DFT results

ZrSn3 in Cmcm / r2SCAN / average Bader volume of Zr 17.3 Å3 / average Bader volume of Sn 26.6 Å3
HfTiSi in P-62m / r2SCAN / N(E_F) with SOC 0.43 per eV per atom / atomization energy per atom with SOC 5.90 eV per atom
La2FeGe2 in C2/m / r2SCAN / highest spin moment in any atom-centred sphere 2.87 μ_B
CeAl2AmO6 in Imm2 / r2SCAN+U / formation enthalpy -3.54 eV per atom
Rb3Ag2CdCl9 in P-3m1 / r2SCAN+rVV10 / cell volume per atom 26.4 Å³/atom
MgIn12Bi6 in R-3m / r2SCAN+rVV10 / unscreened Drude plasma frequency ħω_p 4.30 eV / smallest principal Drude plasma energy ħω_p 4.00 eV / lowest plasmon frequency 11.44 eV / −ε_1/ε_2 at 633 nm 1.1 / α_s (opaque sample) 20 % / T_lum (film thickness 10 nm) 16 %
TiFeRhAl in F-43m / r2SCAN / cell volume per atom 13.0 Å³/atom
Sr3Cu4Si4 in Immm / r2SCAN / optical absorption per unit volume of a small spherical particle in water between 400 and 700 nm 25 μm²/μm³ / optical absorption per unit volume of a small spherical particle in water between 700 and 1350 nm 8.7 μm²/μm³